formula  space group  system  method  remark  result
Ir₄PtAl₅ intermetallic  P4/mmm, No. 123  Ge-for-Al substitution (next to 8 Ir), 1 in 20  DFT (PBEsol)  -  DOS near EF (about ±0.4 eV) 0.225 states/eV per atom
YPdGa intermetallic  Pnma, No. 62  (001) surface, 11.3 Å film  r2SCAN+SOC  doubtful: it includes the strain energy of another functional's geometry  γ_surf 1.58 J m⁻²
AsPTe₃  C2/m, No. 12  -  rVV10  doubtful: the cell and its end members may not have kept one structure  formation energy referenced to the R3̄m phases of As₂Te₃ and P₂Te₃ 5.731 meV/atom
orthorhombic La₂CoO₄  Cmce, No. 64  neutral missing O atom (6-fold site), 28-atom cell  BEEF-vdW  -  DOS near EF (about ±0.4 eV) 0.303 states/eV per atom; spin polarisation near the Fermi level -73.41 %; total spin moment ms of the cell 8.002 μB; largest local magnetic moment (spin contribution) 1.972 μB
Ir6Rh6Ti3Al  Fmm2  -  PET-OMAD-S (machine-learned potential)  -  compression modulus 267 GPa
indium gallium antimonide (InGa₆Sb₇)  Cm, No. 8  neutral missing Sb atom (site 7 of 7), 42-atom cell, from the pure elements  r2SCAN meta-GGA  doubtful  formation enthalpy 3.21 eV
Cr2CuAgSbS6  C2  -  HSE06 hybrid DFT  -  heat of formation -0.56 eV/atom
Ni2CuAl3  P21/m  neutral Cu-on-Ni antisite (site 1 of 2), 24-atom cell, from the pure elements  DFT (PBEsol)  -  formation enthalpy 0.96 eV